First-principles data

We ran r2SCAN+rVV10 on an Al-on-Ge substitution in α-GeSe in Pnma, No. 62 and found that its number of unpaired electrons in the +1 charge state is 0.0, its number of unpaired electrons in the 0 charge state is 1, its number of unpaired electrons in the -1 charge state is 0.0 and its local magnetic moment on the Al atom in charge state 0, within its PAW sphere is 0.17 μB.
When dissociative electron attachment to gas-phase MoOClI yielding MoOCl⁻ + I is calculated with r2SCAN-D4//ωB97X-D3(BJ) (remark: not checked against measurements; a ground state's spin is unsure), the thermodynamic threshold energy at 0 K is 1.86 eV.
We ran rev-vdW-DF2//r2SCAN+rVV10 on hexafluoroacetylacetone (enol) adsorbed on fluorinated monoclinic HfO2(001), with 7.6 bridging F per nm² (coverage 0.95 × 10¹⁴ cm⁻², molecular state) (remark: not checked against measurements; one of several forms of this termination; the surface is metastable, as it has a lower form; at best metastable, as a reacted form is lower in r2SCAN+rVV10) and found that its adsorption energy (negative if bound) is -0.80 eV.
When the gas-phase dissociation Co(CO)(NO)(NCMe)⁺ → Co(CO)(NO) + MeCN⁺ (NCMe: acetonitrile) is calculated with ωB97M-V//ωB97X-D3(BJ) (remark: not checked against measurements; spin-contaminated), the dissociation energy (T = 0 K) is 6.72 eV.